Calculated properties

formula & symmetry & case & method & work function [eV] \\
\hline
Sr$_3$Cu$_2$Zn$_2$As$_4$ & P$\bar{3}$m1 & (10$\bar{1}$1) surface, top layer Sr (out of SrAs), then Cu, As (out of SrAs) and As & DFT (r2SCAN) & 2.5 \\
Th2AlH4 & I4/mcm & (310) surface, ending in H over Th & DFT (r2SCAN) & 3.1 \\
SrPtIn4 & Cmcm & (112) surface, ending in In over Pt & DFT (r2SCAN) & 3.8 \\
LaBi$_3$Mn$_4$O$_{12}$ & Pm & (001) surface, top layer 2 O, then Bi, O, 2 Mn and LaO & DFT (r2SCAN) & 4.3 \\
Ca$_2$Pd$_2$Si & Fdd2 & (010) surface, top layer a half layer of Ca, then 2 Pd & DFT (r2SCAN) & 3.1 \\
MnGaAl & P42/mmc & (100) surface, ending in GaAl over Mn2GaAl & DFT (r2SCAN) & 4.5 \\
Sc$_2$PdCu & P4/mmm & (001) surface, top layer Sc, then Cu & DFT (r2SCAN) & 3.5 \\
Ti3SiN4 & Pm-3m & (100) surface, ending in TiSiN2 over Ti2N2 & DFT (r2SCAN) & 4.1 \\
YPtSn & P-62m & (11-21) surface, ending in PtSn over Y & DFT (r2SCAN) & 4.2 \\
MoAl5 & R-3c & (10-11) surface, ending in Al over Al and Mo & DFT (r2SCAN) & 4.3 \\
Hg5TeSe4 & P3m1 & (10-11) surface, ending in Hg over Se, Hg, Hg and Se & r2SCAN+rVV10 & 5.6 \\
ZrCo$_3$B$_2$ & P6/mmm & (0001) surface, top layer ZrB$_2$, then 3 Co & DFT (r2SCAN) & 3.2 \\
Zr$_2$NiAs$_2$ & P6$_3$/mmc & (0001) surface, top layer NiAs, then Zr & DFT (r2SCAN) & 5.5 \\
PrIrP & I41md & (101) surface, ending in Pr over Ir & DFT (r2SCAN) & 2.6 \\
Nb2CrB2 & P4/mbm & (100) surface, ending in B over Nb & DFT (r2SCAN) & 4.0 \\
V$_6$CoGa & Pm$\bar{3}$ & (100) surface, top layer V$_2$Ga, then V & DFT (r2SCAN) & 4.5 \\